DFT results

[PBEsol] vacancy-compensated Ni-doped Hf0.5Zr0.5O2 (monoclinic, P21/c) with 6.25% Ni on cation sites and 3.12% vacancies on O sites, 0 GPa, Hf15Zr15Ni2O62 quasirandom supercell, single configuration (remark: not checked against measurements): energy relative to the polar Pca21 phase = -54.0 meV per formula unit
[PBEsol] non-polar orthorhombic (Pbcn) HfO2 with Ga on 18.8% of the cation sites and compensating vacancies on 4.69% of the O sites, stress-free, one quasi-random Hf26Ga6O61 cell (remark: not checked against measurements): energy relative to the polar Pca21 phase = 22.7 meV per formula unit
[HSE06 on r²SCAN+rVV10 geometries] Al,Y-codoped t-Hf0.5Zr0.5O2 (P42/nmc) with 3.12% Al and 3.12% Y on the cation sublattice and 1.56% of O sites vacant for charge compensation, 0 GPa, Hf15Zr15AlYO63 quasirandom supercell, single configuration (remark: the same calculation in r2SCAN+rVV10 missed its lab check): energy relative to the polar Pca21 phase = 16.7 meV per formula unit
[r2SCAN] tetragonal (P42/nmc) ZrO2 with Ce on 12.5% of the cation sites, the dopants occupying adjacent cation planes in turn, normal to the b axis of the polar phase, no applied stress or strain, modeled with a Zr28Ce4O64 cell (remark: the same calculation in r2SCAN+rVV10 missed its lab check): energy relative to the polar Pca21 phase = 11.1 meV per formula unit
[r2SCAN] P42/nmc tetragonal Hf0.5Zr0.5O2, In on 18.8% of cation sites, compensating O vacancies on 4.69% of O sites, 0 GPa, Hf13Zr13In6O61 quasirandom supercell, single configuration (remark: the same calculation in r2SCAN+rVV10 missed its lab check; the polar phase is strongly distorted; a more distorted form of the stress-free polar phase is lower; the tetragonal cell is distorted, and is tetragonal only on average; nearer to cubic than to tetragonal): energy relative to the polar Pca21 phase = -39.9 meV per formula unit
[HSE06 on r²SCAN+rVV10 geometries] antipolar Pbca phase of ZrO2 with 12.5% of the cations replaced by Gd, another 6.25% by Ge and 3.12% of the O atoms removed for charge compensation, 0 GPa, Zr26Gd4Ge2O62 quasirandom supercell, single configuration (remark: not checked against measurements; the polar phase is strongly distorted): energy relative to the polar Pca21 phase = 11.8 meV per formula unit
[r²SCAN+rVV10] Cd:HfO2 in the antipolar Pbca phase, 6.25 cation% Cd, with compensating V_O on 3.12% of O sites, 0 GPa, Hf30Cd2O62 quasirandom supercell, single configuration (remark: not checked against measurements): energy relative to the polar Pca21 phase = -22.5 meV per formula unit
[LDA] tetragonal P42/nmc phase of HfO2 with Sc on 6.25% of the cation sublattice, 1.56% of O sites vacant for charge compensation and a further 1.56% vacant without compensation, 0 GPa, Hf30Sc2O62 quasirandom supercell, single configuration (remark: the same calculation in r2SCAN+rVV10 missed its lab check; the tetragonal cell is distorted, and is tetragonal only on average): energy relative to the polar Pca21 phase = 38.0 meV per formula unit
[r2SCAN] tetragonal polymorph of HfO2 (P42/nmc) with tellurium replacing 12.5% of the host cations, 0 GPa, Hf28Te4O64 quasirandom supercell, single configuration (remark: the same calculation in r2SCAN+rVV10 missed its lab check; the tetragonal cell is distorted, and is tetragonal only on average): energy relative to the polar Pca21 phase = 64.6 meV per formula unit
[LDA] Y,Si-codoped t-HfO2 (P42/nmc) with 12.5% Y and 6.25% Si on the cation sublattice and 3.12% of O sites vacant for charge compensation, 0 GPa, Hf26Y4Si2O62 quasirandom supercell, single configuration (remark: the same calculation in r2SCAN+rVV10 missed its lab check; the polar phase is strongly distorted): energy relative to the polar Pca21 phase = -65.8 meV per formula unit
[r2SCAN] orthorhombic antipolar Hf0.5Zr0.5O2 (space group No. 61, Pbca) containing lanthanum on 3.12% and tantalum on 3.12% of its cation sites, 0 GPa, Hf15Zr15LaTaO64 quasirandom supercell, single configuration (remark: not checked against measurements): energy relative to the polar Pca21 phase = -13.0 meV per formula unit
[LDA] nonpolar orthorhombic Pbcn polymorph of HfO2 at cation fractions of 3.12% In and 3.12% Nb, 0 GPa, Hf30InNbO64 quasirandom supercell, single configuration (remark: not checked against measurements): energy relative to the polar Pca21 phase = 113.2 meV per formula unit
[PBEsol] Be:HfO2 in the antipolar Pbca phase, 9.38 cation% Be, with compensating V_O on 4.69% of O sites, 0 GPa, Hf29Be3O61 quasirandom supercell, single configuration (remark: not checked against measurements; the polar phase is strongly distorted; a more distorted form of the stress-free polar phase is lower): energy relative to the polar Pca21 phase = -10.1 meV per formula unit
[PBEsol] tetragonal Hf0.5Zr0.5O2 in P42/nmc with W at 12.5% of the cation sites and cation vacancies at 6.25% of the cation sites for charge neutrality, 0 GPa, Zr14Hf12W4O64 quasirandom supercell, single configuration (remark: the same calculation in r2SCAN+rVV10 missed its lab check; the polar phase is strongly distorted; the tetragonal cell is distorted, and is tetragonal only on average): energy relative to the polar Pca21 phase = -4.6 meV per formula unit
[PBEsol] nonpolar orthorhombic Pbcn polymorph of Hf0.5Zr0.5O2 at cation fractions of 6.25% Y and 6.25% Ta, 0 GPa, Hf14Zr14Y2Ta2O64 quasirandom supercell, single configuration (remark: not checked against measurements): energy relative to the polar Pca21 phase = 77.4 meV per formula unit
[r2SCAN] HfO2, antipolar o-phase (Pbca), Si on 3.12% of cation sites, 1.56% of O sites vacant and uncompensated, 0 GPa, Hf31SiO63 quasirandom supercell, single configuration (remark: not checked against measurements): energy relative to the polar Pca21 phase = -10.4 meV per formula unit